1. (2×1) phase of H-covered Si(001), reaction H* + H* → H2(g) (recombinative desorption) at neighbouring atoms of two dimers in one row (Si-H and Ge-H), cell cross-section 2.36 nm² parallel to the surface: transition-state theory on HSE06-D3(BJ)//r2SCAN+rVV10 (remark: r2SCAN+rVV10 missed its lab check on barriers) log10 of the rate constant of crossing the barrier in s⁻¹ (400 °C) -0.7, log10 of the rate constant of crossing the barrier in s⁻¹ (600 °C) 2.7, log10 of the rate constant of crossing the barrier in s⁻¹ (800 °C) 4.9, log10 of the rate constant of crossing the barrier in s⁻¹ (1000 °C) 6.4
2. amorphous SiO2 with 4.1 OH per nm², etch step (*O)2SiF2 + HF(g) + NH3(g) → (*O)SiF3 + *OH + NH3(g) (HF breaking the Si-O back bond, with NH3 as the proton's relay; once the site has reacted with 1 HF), at a site where one Si atom starts bonded to F at 1.57, F at 1.58, O at 1.59, O at 1.61 Å, 1.45 nm² cell: transition-state theory on HSE06-D3(BJ)//r2SCAN+rVV10 (remark: r2SCAN+rVV10 missed its lab check on barriers; a higher saddle may lie on the way; one patch of a glass that a learned potential made; one site of one small amorphous model; the products lie above the transition state; the surface is metastable, as it has a lower form) log10 of the rate constant of crossing the barrier in s⁻¹ (from the adsorbed state, 25 °C) 1.5, log10 of the rate constant of crossing the barrier in s⁻¹ (from the adsorbed state, 250 °C) 6.1, log10 of the rate constant of crossing the barrier in s⁻¹ (from the adsorbed state, 600 °C) 8.6
3. H-covered Si(001)-2×1, strained by −3.0% in its plane, reaction H* + H* → H2(g) (recombinative desorption) at neighbouring atoms of two dimers in one row (Si-H and Si-H), 2.22 nm² cell: transition-state theory on rev-vdW-DF2//r2SCAN+rVV10 (remark: r2SCAN+rVV10 missed its lab check on barriers) log10 of the rate constant of crossing the barrier in s⁻¹ (400 °C) -1.2, log10 of the rate constant of crossing the barrier in s⁻¹ (600 °C) 2.4, log10 of the rate constant of crossing the barrier in s⁻¹ (800 °C) 4.7, log10 of the rate constant of crossing the barrier in s⁻¹ (1000 °C) 6.2
4. β-Si3N4(0001) with 6.0 surface NH2 and 6.0 surface NH species per square nanometre, reaction N-H* + Mo(NtBu)2(NMe2)2 → N-Mo(NtBu)2(NMe2)* + HNMe2 (first ligand exchange), cell cross-section 1.50 nm² parallel to the surface: transition-state theory on r2SCAN+rVV10 (remark: this method missed its lab check on barriers) log10 of the rate constant of crossing the barrier in s⁻¹ (from the adsorbed state, 100 °C) 2.3, log10 of the rate constant of crossing the barrier in s⁻¹ (from the adsorbed state, 200 °C) 4.4, log10 of the rate constant of crossing the barrier in s⁻¹ (from the adsorbed state, 300 °C) 5.8, log10 of the rate constant of crossing the barrier in s⁻¹ (from the adsorbed state, 400 °C) 6.7